According to DFT-PBEsol, a Mn atom occupying an Y lattice site in cubic YF3 (Pm-3m) (sublattice concentration 1/8) has a substitution energy E_sub of 8.0 eV.
According to DFT-PBE, Se substituting for N (next to 1 In, 3 Sc and 2 Y) in YSc2InN4 (I-4m2) (1 in 16) has a cell parameter a of 4.759 Å, a c-axis length of 9.449 Å, a mean distance between the dopant and its 6 nearest neighbours of 2.563 Å and a change in average atomic volume of 4.891 %.
According to MACE-MPA-0 (machine-learned potential), WGeSi (#107) has a C44 of 140.4 GPa.
At the DFT-r2SCAN level, the (112̄0) facet of hcp Y (#194) (7.2 Å film) shows a D(E) averaged from about 0.2 eV below to about 0.2 eV above E_F of 1.784 states/eV per atom.
At the PBE+D3(BJ) level, bismuth replacing hafnium (BiHf) (site 4 of 5) in HfSSe (#156) (1 in 15) shows a cell parameter a of 3.675 Å, a c-axis length of 29.71 Å, a mean distance between the dopant and its 6 nearest neighbours of 2.858 Å and a change in average atomic volume of 1.417 %.
Experimentally, GaN (P63mc) has a band gap of 3.39 eV (300 K). According to GW (G0W0 from PBE), rock-salt GaN (Fm-3m) has a calculated band gap of 1.6 eV.
At the DFT-PBE level, the (010) facet of Si₂GeN₄ (#11) (7.4 Å film) shows a calculated minimum direct band gap of 1.068 eV.
At the DFT-PBE level, a neutral niobium vacancy (VNb) in InNb₂C MAX phase (32-atom cell) shows a D(E) averaged from about 0.4 eV below to about 0.4 eV above E_F of 0.463 states/eV per atom.
According to DFT-PBEsol, a neutral nitrogen vacancy (VN) (site 3 of 4) in ordered Ge₁.₅Si₁.₅N₄ (#5) (28-atom cell) has a calculated largest energy gap near the Fermi level of 1.111 eV and a calculated energy gap between occupied and unoccupied states of 0.134 eV.
At the DFT-PBE level, a (101) film of MnGa (about 9 Å thick ({111} on the underlying cubic axes)) shows a cell parameter a of 2.716 Å, a lattice parameter b of 4.554 Å, a mean nearest-neighbour (NN) spacing of 2.635 Å and a geometric thickness (center to center of the outermost atoms) of 6.963 Å.
According to SevenNet-l3i5 (machine-learned potential), GaAl₂InO₆ (#146) has a C44 of 82.64 GPa, an ω_max(Γ) of the simulation cell of 670.2 cm⁻¹, an enthalpy of mixing ΔH_mix from the R3 end members InAl₃O₆ and InGa₃O₆ of 10.05 meV per atom, a VRH Poisson's ratio of 0.297, a longitudinal sound speed in the polycrystalline material of 7.614 km/s and a polycrystalline transverse sound velocity of 4.088 km/s.
At the DFT-PBE level, oxygen replacing nitrogen (ON) in TaN (#194) (1 in 18) shows a substitution energy E_sub of -0.4 eV.
According to r2SCAN+D3(BJ), niobium replacing titanium (NbTi) in MoTiS₄ (#187) (1 in 4) has a D(E) averaged from about 0.4 eV below to about 0.4 eV above E_F of 0.273 states/eV per atom.
According to DFT-PBEsol, Ag2Cr3SeS5Te (P3) has a magnetic moment of 0.2 μB per atom.
At the DFT-PBEsol level, tin replacing indium (SnIn) (site 2 of 2) in AlIn₂Sc₂N₅ (#160) (16.7% Sn) shows a cell parameter a of 3.159 Å, a c-axis length of 38.75 Å, a mean distance between the dopant and its 6 nearest neighbours of 2.220 Å and a change in average atomic volume of -0.060 %.
At the DFT-PBE level, Cr₄NiZnSe₈ (#216) (remark: doubtful) shows a formation enthalpy of -0.5 eV per atom.